First-principles data

We ran rev-vdW-DF2 on an ordered monolayer of the thiol C4H10S (R-SH → RS* + ½ H2, R = butyl) on bare Al(111) surface (remark: this kind of calculation missed its lab check) and found that its energetically most favorable coverage on a per-molecule basis (out of 3.63, 4.15 and 4.84) is 3.63 molecules/nm².
When an ordered monolayer of the phosphonic acid C7H9O3P (R-PO(OH)2 → RPO3H* + ½ H2, R = benzyl) on adsorbate-free NiAl(110) is calculated with rev-vdW-DF2 (remark: this kind of calculation missed its lab check), the more stable of the coverages 3.46 and 4.33 by energy per molecule is 3.46 molecules/nm².
When an ordered monolayer of the silanetriol C11H27NO3Si (O-H* + R-Si(OH)3 → O-Si(OH)2R* + H2O, R = 11-aminoundecyl) on 4H-SiC(0001), with one OH on each top Si atom is calculated with BEEF-vdW on rev-vdW-DF2 geometries (remark: this kind of calculation missed its lab check; on the hexagonally stacked one of this polytype's two terraces; the silanes aren't cross-linked), the energetically most favorable coverage on a per-molecule basis (out of 3.49, 4.07 and 4.88) is 4.07 molecules/nm².
When an ordered monolayer of the phosphonic acid C2H7O3P (R-PO(OH)2 → RPO3H* + H*, R = ethyl, H* on a surface anion) on bare AlN(10-10) is calculated with BEEF-vdW on rev-vdW-DF2 geometries (remark: this kind of calculation missed its lab check; at one density or more, protons moved, so the layer isn't quite the equation's product; at one density or more, the molecules pull a cation off the surface, and may etch it), the energetically most favorable coverage on a per-molecule basis (out of 2.59, 3.24 and 4.32) is 3.24 molecules/nm².
We ran optB88-vdW on rev-vdW-DF2 geometries on an ordered monolayer of the phosphonic acid C11H26NO3P (R-PO(OH)2 → RPO3H* + ½ H2, R = 11-aminoundecyl) on bare Ta(110) surface (remark: this kind of calculation missed its lab check) and found that its energetically most favorable coverage on a per-molecule basis (out of 3.72, 4.35 and 5.21) is 4.35 molecules/nm².
When an ordered monolayer of the thiol C8H18S (R-SH → RS* + ½ H2, R = octyl) on bare WC(0001), ending in W is calculated with optB88-vdW on rev-vdW-DF2 geometries (remark: this kind of calculation missed its lab check), the energetically most favorable coverage on a per-molecule basis (out of 3.9, 4.55 and 5.47) is 3.90 molecules/nm².
We ran optB88-vdW on rev-vdW-DF2 geometries on an ordered monolayer of the phosphonic acid C7H9O3P (R-PO(OH)2 → RPO3H* + H*, R = benzyl, H* on a surface anion) on bare monoclinic WO3(001) (remark: this kind of calculation missed its lab check; at one density or more, protons moved, so the layer isn't quite the equation's product) and found that its more stable of the coverages 1.84 and 3.69 by energy per molecule is 3.69 molecules/nm².
We ran rev-vdW-DF2 on an ordered monolayer of the phosphonic acid C11H23O3P (R-PO(OH)2 → RPO3H* + ½ H2, R = undec-10-enyl) on bare TiN(100) (remark: this kind of calculation missed its lab check) and found that its energetically most favorable coverage on a per-molecule basis (out of 3.2, 3.74 and 4.48) is 3.74 molecules/nm².
We ran optB88-vdW on rev-vdW-DF2 geometries on an ordered monolayer of the thiol C11H25NS (R-SH → RS* + H*, R = 11-aminoundecyl, H* on a surface anion) on bare GaN(10-10) (remark: this kind of calculation missed its lab check) and found that its energetically most favorable coverage on a per-molecule basis (out of 2.43, 3.04 and 4.06) is 4.06 molecules/nm².
When an ordered monolayer of the phosphonic acid C18H39O3P (R-PO(OH)2 → RPO3H* + H*, R = octadecyl, H* on a surface anion) on clean monoclinic ZrO₂(001) is calculated with optB88-vdW on rev-vdW-DF2 geometries (remark: this kind of calculation missed its lab check; at one density or more, includes a rearrangement of the surface; at one density or more, protons moved, so the layer isn't quite the equation's product), the more stable of the coverages 2.48 and 3.73 by energy per molecule is 2.48 molecules/nm².
We ran r²SCAN+rVV10 on rev-vdW-DF2 geometries on an ordered monolayer of the carboxylic acid C19H38O2 (R-COOH → RCOO* + ½ H2, R = octadecyl) on adsorbate-free RuAl(110) (remark: this kind of calculation missed its lab check; r2SCAN+rVV10's magnetism here may be an artefact) and found that its energetically most favorable coverage on a per-molecule basis (out of 3.19, 3.99 and 5.32) is 5.32 molecules/nm².
When an ordered monolayer of the amine C8H19N (R-NH2 → RNH2*, R = octyl) on bare θ-TaN(0001), Ta termination is calculated with BEEF-vdW on rev-vdW-DF2 geometries (remark: this kind of calculation missed its lab check), the energetically most favorable coverage on a per-molecule basis (out of 3.84, 4.48 and 5.38) is 4.48 molecules/nm².
When an ordered monolayer of the carboxylic acid C5H10O2 (R-COOH → RCOO* + ½ H2, R = butyl) on bare Pd(111) is calculated with r²SCAN+rVV10 on rev-vdW-DF2 geometries (remark: this kind of calculation missed its lab check; r2SCAN+rVV10's magnetism here may be an artefact), the energetically most favorable coverage on a per-molecule basis (out of 3.81, 4.36 and 5.09) is 3.81 molecules/nm².
We ran rev-vdW-DF2 on an ordered monolayer of the phosphonic acid C7H9O3P (R-PO(OH)2 → RPO3H* + H*, R = benzyl, H* on a surface anion) on bare rutile SnO2(110) (remark: this kind of calculation missed its lab check; sensitive to the slab's thickness; at one density or more, not every molecule is bonded to the surface; at one density or more, a proton has passed between the heads, so the equation gives their average form; at one density or more, protons moved, so the layer isn't quite the equation's product) and found that its energetically most favorable coverage on a per-molecule basis (out of 2.33, 3.11 and 4.66) is 2.33 molecules/nm².
We ran BEEF-vdW on rev-vdW-DF2 geometries on an ordered monolayer of the amine C10H6F17N (R-NH2 → RNH2*, R = 1H,1H,2H,2H-perfluorodecyl) on bare β-Ga2O3(010) (remark: this kind of calculation missed its lab check) and found that its more stable of the coverages 1.46 and 2.91 by energy per molecule is 1.46 molecules/nm².
When an ordered monolayer of the alcohol C8H18O (R-OH → RO* + ½ H2, R = octyl) on bare Ni(111) is calculated with BEEF-vdW on rev-vdW-DF2 geometries (remark: this kind of calculation missed its lab check), the energetically most favorable coverage on a per-molecule basis (out of 3.85, 4.81 and 5.5) is 3.85 molecules/nm².
When an ordered monolayer of the thiol C18H38S (R-SH → RS* + ½ H2, R = octadecyl) on bare Ru(0001) is calculated with optB88-vdW on rev-vdW-DF2 geometries (remark: this kind of calculation missed its lab check), the energetically most favorable coverage on a per-molecule basis (out of 3.97, 4.54 and 5.29) is 3.97 molecules/nm².
When an ordered monolayer of the thiol C11H24S (R-SH → RS* + H*, R = undecyl, H* on a surface anion) on bare wurtzite ZnO(10-10) is calculated with rev-vdW-DF2 (remark: this kind of calculation missed its lab check), the energetically most favorable coverage on a per-molecule basis (out of 2.98, 3.98 and 4.47) is 2.98 molecules/nm².
We ran r²SCAN+rVV10 on rev-vdW-DF2 geometries on an ordered monolayer of the alcohol C8H18O (R-OH → RO* + ½ H2, R = octyl) on bare Rh(111) surface (remark: this kind of calculation missed its lab check) and found that its energetically most favorable coverage on a per-molecule basis (out of 4.02, 4.6 and 5.36) is 4.02 molecules/nm².
We ran optB88-vdW on rev-vdW-DF2 geometries on an ordered monolayer of the amine C12H27N (R-NH2 → RNH2*, R = dodecyl) on adsorbate-free RuO₂(110) (remark: this kind of calculation missed its lab check; r2SCAN+rVV10's magnetism here may be an artefact; at one density or more, not every molecule is bonded to the surface; at one density or more, without spin, though the layer may be magnetic) and found that its energetically most favorable coverage on a per-molecule basis (out of 2.55, 3.4 and 5.1) is 2.55 molecules/nm².
We ran optB88-vdW on rev-vdW-DF2 geometries on an ordered monolayer of the phosphonic acid C12H27O3P (R-PO(OH)2 → RPO3H* + H*, R = dodecyl, H* on a surface anion) on bare tetragonal SrTiO3(001), SrO-ended (remark: this kind of calculation missed its lab check; at one density or more, protons moved, so the layer isn't quite the equation's product; at one density or more, includes a rearrangement of the surface) and found that its energetically most favorable coverage on a per-molecule basis (out of 2.2, 3.3 and 4.95) is 2.20 molecules/nm².